A surface Al atom (bonded to 6 Al, and to 2 Co of the adsorbate; 0.7 Å above the adsorbate-free surface's top heavy atom) beside the adsorbed product of the step CCTBA → CO* + C11H10Co2O5* (CCTBA dissociates at its Co-C bond) on bare Al(111) (coverage 0.91 per nm²) was studied in r2SCAN ΔSCF on r2SCAN+rVV10 geometries (remark: its lab check passed, but had no case like this; the product may have lower forms), where its Al 2p3/2 core-level binding energy relative to E_F (calibrated against one experimental peak) equals 72.93 eV, its Al 2p3/2 chemical shift referenced to the substrate's own Al 2p3/2 line equals 0.28 eV, its ΔBE_initial(Al 2p3/2) vs. substrate peak equals 0.40 eV and its Al 2p3/2 XPS shift due to final-state effects, measured from the substrate's own peak equals -0.12 eV.

Within r²SCAN, a near-interface In vacancy at Al2O3 on In-terminated InP(001) (6.5 Å into the InP from interface 1, the upper cation-terminated (001) face of InP against Al2O3, at a site bonded to 4 P, Fermi level at the VBM of InP, against tetragonal In) (remark: one site in one model; the defect moves or rebonds away from this site; not converged with the cell's size; not checked against measurements) is found to have an E^f (q = +1) of 2.61 eV.